Calculated properties

B<sub>2</sub>CoMn(010) slab (Pmc2<sub>1</sub>), thickness t = 4.0 Å by DFT (r2SCAN) -> ⟨d<sub>NN</sub>⟩ 1.876 angstrom, z<sub>max</sub> − z<sub>min</sub> of the slab's atomic positions 2.840 angstrom, shortest interatomic contact 1.655 angstrom
GaInS<sub>3</sub> (Cmc2<sub>1</sub>), nanosheet, 1 layer thick by r2SCAN+D3(BJ) -> VBM depth below vacuum 7.10 eV
CoC<sub>4</sub>N<sub>2</sub>H<sub>4</sub>Cl<sub>2</sub>, point defect N<sub>C</sub><sup>0</sup> in a sheet, cell size N<sub>atoms</sub> = 26 by DFT (PBEsol) (remark: doubtful) -> VBM depth below vacuum 4.20 eV
Te<sub>3</sub>V<sub>2</sub> (R-3c), neutral interstitial vanadium, supercell of 30 atoms, under tellurium-rich conditions by r2SCAN+D3(BJ)-ATM -> formation energy 0.18 eV
Sr2PbO4-type Cd<sub>2</sub>O<sub>4</sub>Sn, point defect P<sub>Sn</sub>, sublattice concentration 1/4 by hybrid DFT (HSE06) -> calculated largest spacing between adjacent energy levels near the Fermi level 1.606 eV, calculated energy of the lowest unoccupied state relative to the highest occupied state 0.000 eV
F<sub>6</sub>NiRh(10-10) slab (R-3), thickness t = 4.3 Å by DFT (PBEsol) -> E<sub>vac</sub> − E<sub>F</sub> 7.44 eV
ClFeLiMoO<sub>4</sub> (P2<sub>1</sub>/m), point defect In<sub>Fe</sub>, sublattice concentration 1/4 by DFT (r2SCAN) -> net spin magnetisation per cell 11 μ_B, largest on-site spin moment 3.402 μ_B
Mg5Cu, (10-10) film, about 9 Å thick ({11-20} on the underlying hexagonal axes), with In for the outermost Mg by DFT (PBEsol) -> ⟨d<sub>NN</sub>⟩ 2.849 angstrom, distance between the outermost atomic planes 7.679 angstrom, distance from a substituted site to the nearest host atom in the film 2.890 angstrom
PdAuNiSn2 (P3m1), (11-20) surface, 8.7 Å film by DFT (r2SCAN) -> ⟨d<sub>NN</sub>⟩ 2.604 angstrom, z<sub>max</sub> − z<sub>min</sub> of the slab's atomic positions 7.034 angstrom, shortest interatomic contact 2.476 angstrom
Al<sub>4</sub>CuNi<sub>4</sub>Pt(010) slab (Amm2), thickness t = 3.8 Å by hybrid DFT (HSE06) -> average DOS within approximately ±0.2 eV of the Fermi level 0.396 states/eV per atom
Fe<sub>2</sub>MnNi<sub>2</sub>Pt(110) slab (P4mm), thickness t = 3.7 Å by PET-OMat-S (machine-learned potential) (remark: not the ground state) -> E<sub>surf</sub> 2.05 J/m2
AsIn<sub>4</sub>N<sub>3</sub> (Cm), point defect Si<sub>In</sub> (next to 4 N), sublattice concentration 1/16 by SG4 -> average DOS within approximately ±0.4 eV of the Fermi level 0.138 states/eV per atom
Al3BAs2P2 (Cm) by GAM -> average electron effective mass 0.34 mₑ
B<sub>3</sub>CFeMn<sub>3</sub> (Pm) by r2SCAN+rVV10 -> calculated energy gap 0.00 eV
Cl<sub>6</sub>CrLa (Fm-3m) by DFT (PBEsol) -> hole effective mass (harmonic mean over directions) 2.940 mₑ, G<sub>H</sub> 16.43 GPa, polycrystalline Young's modulus (Hill) 43.60 GPa, elastic constant C<sub>11</sub> 105.8 GPa, elastic constant C<sub>12</sub> 9.92 GPa, elastic constant C<sub>44</sub> 6.42 GPa
ordered Hf<sub>0.125</sub>Ti<sub>0.875</sub>N (C2/m), substitutional vanadium impurity at the Ti site (site 4 of 4), sublattice concentration 1/21 by hybrid DFT (HSE06) (remark: doubtful: the cells may differ in a second way, such as a distortion that only some of them made, so their differences needn't come from the stated change) -> average DOS within approximately ±0.4 eV of the Fermi level 0.303 states/eV per atom